DFT results

Q: What does r2SCAN+rVV10 give for CsPbPuS$_{3}$ (P2$_{1}$/m, no. 11)?
A: The formation enthalpy is -1.5 eV per atom.

Task: estimate the r2SCAN+rVV10 result for a disordered solid solution of Zn$_{0.743}$Hg$_{0.257}$Te (F$\bar{4}$3m, no. 216).
Answer: formation enthalpy -0.4 eV per atom

Q: What does r2SCAN give for a disordered solid solution of La$_{1.5}$Y$_{1.5}$Ru (Pnma, no. 62) (remark: The cell didn't keep the structure that is given, since the atoms of one kind of site moved 0.26 Å together, so its values are those of a distorted form)?
A: The formation enthalpy is -0.3 eV per atom.

Task: estimate the r2SCAN+rVV10 result for Ca$_{6}$RhPt (Amm2, no. 38).
Answer: formation enthalpy -0.4 eV per atom

Q: What does r2SCAN+rVV10 give for AsP (C2/m, no. 12)?
A: The formation enthalpy is 0.0 eV per atom.

Q: What does r2SCAN+rVV10 give for a disordered solid solution of MoTe$_{0.733}$Se$_{1.267}$ (P6$_{3}$/mmc, no. 194)?
A: The formation enthalpy is -0.6 eV per atom.

Q: What does r2SCAN+rVV10 give for a disordered solid solution of ZnSnAs$_{0.208}$Sb$_{1.792}$ (I$\bar{4}$2d, no. 122)?
A: The formation enthalpy is -0.1 eV per atom.

Q: What does r2SCAN+rVV10 give for PdTe$_{5}$ (P2/m, no. 10)?
A: The formation enthalpy is -0.1 eV per atom.